crystal  space group  system  experiment  functional  result
Pt2Pd3Cu  P4/mmm, tetragonal  uniaxially strained by +1.6% along [100]  -  DFT (PBEsol)  cell volume per atom 14.2 A^3/atom
GeSiC  Ima2, orthorhombic  at 6 GPa  -  r2SCAN meta-GGA  a-axis lattice constant 2.574 Å; cell parameter along the b axis 5.153 Å; unit-cell parameter c 11.72 Å; density ρ 4.818 g cm⁻³; mean nearest-neighbour distance 1.847 Å; shortest center-to-vertex distance in the Si coordination polyhedron 1.901 Å
magnesium germanium phosphide  Cm, monoclinic  -  MgGeP2 (sphalerite, F-43m): band gap = 2.0 eV  r²SCAN0  computed energy band gap 0.49 eV
C4H6N6O3  C2/c  +2.4% biaxial strain in the (001) plane, other dimensions held  -  rVV10  computed direct band gap 2.130 eV